Computed values

formula & system & method & remark & quadrupole coupling C_Q of ¹⁷O [MHz] & field-gradient asymmetry η \\
\hline
amorphous In-Ga-O with In:Ga = 2:1 & O atom (bonded to 2 In and 1 Ga; 3.67 Å from the defect) at an O vacancy (charge +2; the missing O was bonded to 2 In and 2 Ga; nearest metals In at 2.1 Å, Ga at 2.2 Å, In at 2.2 Å, Ga at 2.5 Å and Ga at 3.7 Å) & r²SCAN & such values missed their lab check; a learned potential made the glass & 5.03 & 0.47 \\
amorphous mixed oxide of indium, gallium and zinc in the atomic proportions 4:1:1 & O atom (bonded to 4 In at 2.11 to 2.31 Å), defect-free, quenched sample 6 & r²SCAN & such values missed their lab check; a learned potential made the glass & 2.22 & 0.78 \\
amorphous Ga-Zn-O with Ga:Zn = 5:1 & O atom (bonded to 3 Ga; 3.45 Å from the defect) at an O vacancy holding one H (charge -1; as H on metal; the missing O was bonded to 2 Ga and 1 Zn; nearest metals Ga at 1.4 Å, Ga at 1.8 Å, Zn at 2.8 Å, Ga at 3.2 Å and Ga at 3.3 Å) & r²SCAN & such values missed their lab check; a learned potential made the glass; metals trap two of the electrons & 5.22 & 0.35 \\
amorphous In2O3 & O atom (neighbours In at 2.04 Å (which has 4 O), In at 2.07 Å (5 O), In at 2.13 Å (5 O); 2.83 Å from the defect) at an O vacancy (charge +2; the missing O was bonded to 3 In; nearest metals In at 2.3 Å, In at 2.4 Å, In at 3.3 Å, In at 3.4 Å and In at 4.0 Å) & HSE06 on r2SCAN geometries & such values missed their lab check; a learned potential made the glass; includes a lasting rearrangement of the glass & 5.12 & 0.78 \\